1. gaseous YCp, name: (cyclopentadienyl)yttrium: r²SCAN-D4//ωB97X-D3(BJ) (remark: a ground state's spin is unsure) singlet–triplet splitting ΔE_ST (triplet minus singlet, no ZPE) -0.21 eV
2. InGaZnO₄ [P2/m, monoclinic], Os_Ga, Ga and Zn ordered in rows, charge +3, spin 1, about Cs symmetry, nucleus: Ga with 4 O at 1.83 to 1.93 Å, 3.28 Å from the atom with the most spin: HSE (remark: the isotropic part lacks core polarization) smallest-magnitude principal value of the ⁶⁹Ga hyperfine tensor 13.0 MHz, intermediate-magnitude principal value of the ⁶⁹Ga hyperfine tensor 13.5 MHz, ⁶⁹Ga principal hyperfine coupling constant (largest in magnitude) 18.0 MHz
3. gas-phase dissociative ionization e⁻ + Si2H5(NiPr2) → SiH3SiH2NCH(CH3)2⁺ (rearranged) + iPr + 2 e⁻, parent molecule: (diisopropylamino)disilane: ωB97M-V//ωB97X-D3(BJ) (remark: not checked against measurements) thermochemical onset at 0 K 7.99 eV
4. (101̄0) surface of AlN with one NH₂ group on each outermost aluminum atom and one hydrogen atom on each outermost nitrogen atom, reaction N-AlMe2* + N → N-AlMe(CH2)* + NH (hydrogen abstraction by a radical; following N-H* + AlMe3 → N-AlMe2* + CH4; the grafted Al is bonded to one N and one NH2 of the surface), 0.93 nm² cell: r²SCAN+rVV10 vacuum-aligned highest occupied eigenvalue of the slab in the final state without any gas-phase product -5.35 eV, slab LUMO energy relative to vacuum after the reaction step (any gaseous product removed) -2.52 eV, shift in the cell's dipole toward the vacuum after the step and purge of any gaseous product, referenced to the pre-step surface 0.02 e Å
5. the gas-phase dissociation GeMe(NMe2)⁻ → Ge(NMe2) + CH3⁻: ωB97M-V//ωB97X-D3(BJ) (remark: not checked against measurements) ΔE_diss(0 K) 2.71 eV
6. alpha-quartz SiO₂, Siᵢ, in its lowest form at each charge: r²SCAN (remark: a doubtful state; the supercell may bias an open shell's anisotropy; depends on the cell's size; not checked against measurements) strain derivative of the defect formation energy, dE_f/dε, for biaxial tension in the (001) plane, q = +1, E_F at the VBM -182 meV/%, rate of change of the formation energy with uniaxial-stress tensile strain along [100], q = +1, Fermi energy at the valence band edge, lowest value over orientations -115 meV/%, max ∂E_form/∂ε for [100] uniaxial stress, tension positive, maximum taken over orientations, charge state q = +1, ε_F = VBM -23 meV/%
7. bare Cu(111), RuO4 adsorbed on a full inhibitor layer of acetic acid (bound by AcOH → C2H3O2* + ½ H2; 6.7 per nm²), less one molecule per cell,, 1.48 nm² cell, gas at 10 Pa: transition-state theory on r²SCAN+rVV10 (remark: not checked against measurements; the inhibitors move aside, over an unknown barrier; with estimated vibrations) lg θ_eq for molecular adsorption at 250 °C, with no reactions considered 0.0
8. singly charged NH₃OH cation in the aqueous phase, singlet, protonated at O on N and amine N; ligand, in any protonation state: hydroxylamine: ωB97M-V/SMD//B3LYP-D4 with 12 explicit outer waters mean total outer-water charge ⟨Q_IAO⟩ 0.28 e
9. β-Si3N4(0001) with 6.0 OH and 6.0 NH per nm², etch step (*N)2(*NH)Si(OH) + H2O(g) → (*N)2Si(OH)2···*NH2 (H2O adding across the Si-N back bond (to *NH)), 1.50 nm² cell: HSE06-D3(BJ)//r²SCAN+rVV10 with a ωB97M-V cluster correction (remark: not checked against measurements; the surface is metastable, as it has a lower form) reactant adsorption energy (negative if bound) -0.56 eV, E(product) − E(separated reactants) 0.99 eV
10. the aqueous cleavage of the Si-Si bond of Si(SiH3)(OH)2-SiH3 (a cluster model of silicon) by water, 3 further explicit waters, in pure water, direct path with no adduct: LC-ωPBE-D3(BJ)/SMD//B3LYP-D4 (remark: this method missed its lab check) maximum Gibbs energy rise from the reactants or any minimum to a later transition state at 25 °C 101.0 kJ/mol, log₁₀(k_TST/s⁻¹) per bond (pure H₂O, 25 °C) -4.9
11. body-centered cubic Mo, vacancy-assisted diffusion of substitutional vanadium on Mo sites, path: the lowest for long-range travel: r²SCAN migration energy barrier 1.51 eV
12. gaseous InH3⁻, doublet, anion of: indium trihydride: ωB97X-D3(BJ) zero-point energy 0.404 eV
13. c-Si, (N_Si–Oᵢ) defect complex, in its lowest form at each charge: DD-r²SCAN (0/−) level relative to the valence band maximum 0.94 eV, pressure dependence of the (0/-1) level above E_V, d(E_T − E_V)/dP -17 meV/GPa, d(E_C − E_T)/dp, 0/-1 level 0 meV/GPa
14. the gas-phase reaction ScCl2 → ScCl + Cl: ωB97M-V//PBE0-D3(BJ) (remark: not checked against measurements; spin-contaminated; a ground state's spin is unsure) bond strength as the dissociation enthalpy at T = 298 K 488.4 kJ/mol, ΔG_r at 298 K and 1 bar 459 kJ/mol, ΔG_r at 500 K and 1 bar 437 kJ/mol, ΔG_r at 700 K and 1 bar 416 kJ/mol
15. bixbyite In₂O₃ [Ia3̄, cubic], Alᵢ, in the growth that favours it most, with chemical potentials relative to the elements of -3.66 eV for Al: r²SCAN with HSE06 band edges (remark: a lower state may be missing; an unsure finite-size correction; not checked against measurements) E_form at the VBM (q = +3) -4.94 eV, ΔH_f (E_F = E_VBM + E_g/2) -1.03 eV
16. freestanding ZrO₂ membrane with (001) faces and 6 cation layers, derived from the polar oIII polymorph (Pca2_1), polar axis c, 1×2 cell, with 2 × (OH⁻ added on the positive face and H⁺ added on the negative face) per 53 Å² cell: r²SCAN+rVV10 (remark: not checked against measurements) average M–(μ_2-OH) bond length at the P− surface 2.26 Å, ⟨q_Bader⟩ for OH coordinated by 2 cations on the negative polar face -0.73 e
17. wurtzite GaN [P6₃mc, hexagonal], As_Ga, charge +1, spin 1/2, about C3v symmetry, nucleus: N with 3 Ga at 1.93 Å and 1 As at 2.16 Å, with the most spin: r²SCAN on HSE06 geometries (remark: this charge is never the stable one; in a test radical the isotropic part was over 25% off the all-electron value) ¹⁴N isotropic hyperfine coupling constant 107 MHz, dipolar hyperfine coupling T of ¹⁴N (A∥ = A_iso + 2T) 16.8 MHz
18. HfO₂(1̄11) (monoclinic, hydroxylated, terminal OH 2.3/nm², bridging OH 2.3/nm²), band of the Hf-O stretch of OH bonded to Hf (mixed with the torsion of OH bonded to Hf; one mode per cell) at the reacting site before the step O-H* + SiMe3(NMe2) → O-SiMe3* + HNMe2, 1.3 nm² cell: GGA-PBEsol average length of the stretching bonds 2.049 Å
19. amorphous ternary oxide containing indium and gallium in a mole ratio of 1 to 1, O atom (bonded to 3 Ga at 1.83 to 2.05 Å) (the higher in coupling of 2 such), defect-free, quenched sample 3: HSE06 on r²SCAN geometries (remark: such values missed their lab check; a learned potential made the glass) C_Q(¹⁷O) 5.09 MHz
20. 1,3-cyclohexadiene adsorbed on hydroxylated α-Al2O3(0001), with 15.3 bridging OH per nm², coverage 0.73 per nm², intact: r²SCAN+rVV10 net charge of the adsorbed species by Bader partitioning 0.03 e, VL shift upon adsorption 0.08 eV
21. tetragonal P42/nmc HfO₂ with Tb substituting 12.5% of the cation sites and charge-compensating vacancies on 3.12% of the O sites, stress-free, one quasi-random Hf28Tb4O62 cell: GGA-PBEsol (remark: the same calculation in r2SCAN+rVV10 missed its lab check; the tetragonal cell is distorted, and is tetragonal only on average; the cell is held, and may deform if free) mean static dielectric constant at fixed strain 35.6, smallest principal static relative permittivity, strain-clamped 31.6, intermediate principal clamped static permittivity ε^S 34.2, largest principal static dielectric constant at fixed strain 41.0
22. near-interface Ga dangling bond backed by three N, SiO₂ on the polar faces of GaN, 0.7 Å into the GaN from interface 1, the Ga face, (0001), of GaN against SiO2, total charge 0, reaction: Ga• + NH3 → Ga-NH2 + H: LC-ωPBE (remark: one path at one site in one model; the dangling bond's spin starts on another atom; the released atom ends up bonded, not free; not checked against measurements) forward reaction barrier 1.39 eV, backward barrier 0.06 eV, reaction energy 1.33 eV
23. Si₄₄N₆₂H₂₆ supercell representing amorphous SiN:H with 20 at% H, reaction Si-H + HBr → Si-Br + H2 of one molecule with one Si-H bond, at one 1.48 Å bond picked for a low product, with the attacked Si bonded to 1 H and 3 N, and the leaving H to 1 Si: rev-vdW-DF2 on r²SCAN+rVV10 geometries (remark: the same calculation in r2SCAN+rVV10 missed its lab check on reaction energies; the glass is a bond-switching model) reaction energy (relative to the gas-phase molecule and pristine glass, by-product in the gas phase, negative if exothermic) -1.18 eV
24. Mg,O-codoped wurtzite AlN with 8.33% of the cation sites occupied by Mg and 8.33% of the anion sites by O, stress-free, one quasi-random Al44Mg4N44O4 cell, single domain: HSE (remark: not checked against measurements) elastic constant C11 379 GPa, elastic constant C12 137 GPa, elastic constant C13 110 GPa, elastic constant C33 345 GPa, elastic constant C44 115 GPa
25. clean Co(0001) surface, reaction [C5H14NSi]* + Hf(NMe2)4 → NMe2* + [C5H14NSi]Hf(NMe2)3* (Hf(NMe2)4 = tetrakis(dimethylamido)hafnium) at a full inhibitor layer of (dimethylamino)trimethylsilane (bound by SiMe3(NMe2) → SiC5H14N* + ½ H2; 2.0 per nm²), 1.47 nm² cell, gas at 10 Pa: transition-state theory on optB88-vdW//r²SCAN+rVV10 (remark: not checked against measurements; a structure isn't fully relaxed; from a constrained structure, not a true saddle; the final products' energy is unknown; with estimated vibrations) log₁₀ of the net reaction rate per surface site (s⁻¹) at 150 °C, side reactions ignored -20.9, log₁₀ of the net reaction rate per surface site (s⁻¹) at 250 °C, side reactions ignored -17.9, log₁₀ of the net reaction rate per surface site (s⁻¹) at 350 °C, side reactions ignored -15.9
26. 4H-SiC [P63mc], Sn migration by the interstitial mechanism, path: the lowest for long-range travel within one plane, charge 0: r²SCAN (remark: depends on the cell's size; not checked against measurements) migration energy barrier 2.79 eV, migration volume ΔV_m = ∂E_m/∂P 0.7 Å3, dE_m/dε for in-plane biaxial strain, (001) plane (ε > 0 in tension) 353 meV/%, smallest signed change in migration barrier per unit tensile strain over all orientations, uniaxial stress along [100] 91 meV/%, highest change in migration barrier per unit tensile strain over all orientations, uniaxial stress along [100] 173 meV/%
27. clean W(110) surface, Cl atom (bonded to Mo) of intact adsorbed MoO2Cl2, coverage 0.88 per nm²: r²SCAN on r²SCAN+rVV10 geometries (remark: partly dissociated, with a bond stretched by over 18%; at best metastable, as a reacted form is lower) ground-state partial charge on Cl from Bader analysis -0.56 e, atoms-in-molecules (AIM) charge on Cl with the core vacancy present and its charge counted 0.01 e, change in adsorbate Bader electron population from the ground state to the core-hole state (overestimates electron transfer) 0.72
28. S-substitutional F in freestanding ML 2H-MoS₂: rev-vdW-DF2 (remark: such values missed their lab check) (+/0) level relative to the valence band maximum 0.94 eV, (+/0) level's depth below the conduction band minimum 0.79 eV, (+1/0) charge transition level relative to the vacuum level -5.22 eV, (0/−) level relative to the valence band maximum 2.01 eV, (0/−) level's depth below the conduction band minimum -0.28 eV, (0/-1) charge transition level relative to the vacuum level -4.15 eV
29. the aqueous equilibrium [Ge(OH)6]²⁻ + H4SiO4 ⇌ [Ge(H2SiO4)(OH)4]²⁻ + 2 H2O, ligand, in any protonation state: silicate: PBE0-D3(BJ)/SMD//B3LYP-D4 with 12 explicit outer waters (remark: not checked against measurements, and ωB97M-V/SMD's mean absolute error on binding constants is 1.8 log units) log K_eq at 25 °C 3.2
30. single Mo adatom on one pseudomorphic layer of Ag grown on Pt(111): GGA-PBEsol (remark: the added element's arrangement is assumed) nearest-neighbour distance to Ag at the preferred adsorption site 2.74 Å, height above the topmost atom of the clean surface at the most stable adsorption site 2.17 Å, QTAIM (Bader) charge at the minimum-energy site 0.46 e, magnitude of the adatom's Hirshfeld magnetic moment (spin only) at the lowest-energy site 4.25 μ_B, energy in the hcp hollow less that in the fcc hollow 0.022 eV
31. clean Ru(0001) surface, reaction AlEt3 → AlEt2* + Et* (AlEt3 = triethylaluminium) at a full inhibitor layer of aniline (bound by aniline → C6H6N* + ½ H2; 1.9 per nm²), less one molecule per cell,, 1.57 nm² cell: r²SCAN+rVV10 (remark: not checked against measurements; an unconfirmed saddle) transition-state energy relative to the separated reactants -2.82 eV
32. Fe [Im3̄m, cubic]: GGA-PBEsol crystal binding energy relative to isolated atoms 5.66 eV atom⁻¹ [measured: cohesive energy = 406 kJ/mol (heat of atomization)]